CoCuAl (P3m1) by LDA → density of states within about 0.4 eV of the Fermi energy 0.836 states/eV per atom, spin polarization P close to the Fermi level -48.47 %, maximum local spin moment 1.196 μB
GeSb2S4, 2D sheet, bilayer, one layer rotated by 180°, S directly above Ge by rev-vdW-DF2 (remark: doubtful) → work function Φ 6.19 eV
InTe, 2D sheet, bilayer, one layer rotated by 180°, Te directly above In by PBE+D3(BJ) → calculated bandgap energy 0.94 eV
Bi2S3, 2D sheet, bilayer, one layer rotated by 180°, S directly above Bi by HSE06@PBE → IP 6.52 eV